ion-pair production in the gas phase (e + SeO2(OH) → SeO2⁺ + OH⁻ + e) / CCSD(T)//ωB97X-D3(BJ) (remark: not checked against measurements) / reaction threshold energy from thermochemistry at 0 K 10.89 eV
gas-phase ion-pair formation e⁻ + AlCl2(OEt) → AlCl(OEt)⁺ + Cl⁻ + e⁻ / ωB97M-V//ωB97X-D3(BJ) (remark: not checked against measurements) / reaction threshold energy from thermochemistry at 0 K 8.59 eV
dissociative electron capture by gaseous CoClBr2 to give CoClBr⁻ and atomic bromine / ωB97M-V//ωB97X-D3(BJ) (remark: not checked against measurements; unsure, as CCSD(T) disagrees) / reaction threshold energy from thermochemistry at 0 K -1.60 eV
gas-phase dissociative electron attachment e⁻ + tBu-dad → (CH3)3CNCHCHN + tBu⁻, parent molecule: 1,4-di-tert-butyl-1,4-diazabutadiene / r2SCAN-D4//ωB97X-D3(BJ) (remark: not checked against measurements) / reaction threshold energy from thermochemistry at 0 K 3.02 eV
gas-phase dissociative electron attachment e⁻ + InCl(OiPr) → InCl + OiPr⁻ / B2GP-PLYP-D3(BJ)//ωB97X-D3(BJ) (remark: not checked against measurements) / reaction threshold energy from thermochemistry at 0 K -0.62 eV
the gas-phase dissociative ionization e⁻ + TeH(vinyl) → TeH + C2H3⁺ + 2 e⁻ / r2SCAN-D4//ωB97X-D3(BJ) (remark: not checked against measurements) / reaction threshold energy from thermochemistry at 0 K 11.17 eV
SOF2⁺ formation from gas-phase SO2F2 (e⁻ + SO2F2 → SOF2⁺ + O + 2e⁻) / PBE0-D3(BJ)//ωB97X-D3(BJ) (remark: not checked against measurements) / reaction threshold energy from thermochemistry at 0 K 16.18 eV
gas-phase dissociative electron attachment e⁻ + InBr3(py) → InBr2(py)⁻ (as loosely held pieces) + Br, py: pyridine / PBE0-D3(BJ)//ωB97X-D3(BJ) (remark: not checked against measurements) / reaction threshold energy from thermochemistry at 0 K 0.78 eV
dissociation of an isolated RuH(PF3) molecule into Ru(PF3) and H⁻ upon capture of a free electron / B2GP-PLYP-D3(BJ)//ωB97X-D3(BJ) (remark: not checked against measurements) / reaction threshold energy from thermochemistry at 0 K 2.26 eV
the gas-phase ion-pair formation e⁻ + Ni(CO)3(SMe2) → Ni(CO)2(SMe2)⁻ + CO⁺ + e⁻ / r2SCAN-D4//ωB97X-D3(BJ) (remark: not checked against measurements; the double hybrid and the other functionals disagree) / reaction threshold energy from thermochemistry at 0 K 14.70 eV
gas-phase electron-impact dissociative ionization BH2(NCO) + e⁻ → NCO⁺ + BH2 + 2e⁻ / B2GP-PLYP-D3(BJ)//ωB97X-D3(BJ) (remark: not checked against measurements) / reaction threshold energy from thermochemistry at 0 K 17.66 eV
the gas-phase ion-pair formation e⁻ + Cu(acac)(CO) → Cu(CO)⁺ + acac⁻ + e⁻, acac: acetylacetonato / PBE0-D3(BJ)//ωB97X-D3(BJ) (remark: not checked against measurements) / reaction threshold energy from thermochemistry at 0 K 8.39 eV
the gas-phase dissociative ionization e⁻ + ReBr3 → ReBr2 + Br⁺ + 2 e⁻ / PBE0-D3(BJ)//ωB97X-D3(BJ) (remark: not checked against measurements) / reaction threshold energy from thermochemistry at 0 K 14.54 eV
ZrClBr⁺ formation from gas-phase ZrClBr2 (e⁻ + ZrClBr2 → ZrClBr⁺ + Br + 2e⁻) / ωB97M-V//ωB97X-D3(BJ) (remark: not checked against measurements) / reaction threshold energy from thermochemistry at 0 K 11.67 eV
the gas-phase dissociative electron attachment e⁻ + C2HF3 → CHF=CF⁻ + F, parent molecule: trifluoroethylene / CCSD(T)//ωB97X-D3(BJ) (remark: not checked against measurements) / reaction threshold energy from thermochemistry at 0 K 3.41 eV
gas-phase ion-pair formation e⁻ + GaMe3(OH2) → GaMe3⁻ + H2O⁺ + e⁻ / CCSD(T)//ωB97X-D3(BJ) (remark: not checked against measurements) / reaction threshold energy from thermochemistry at 0 K 13.04 eV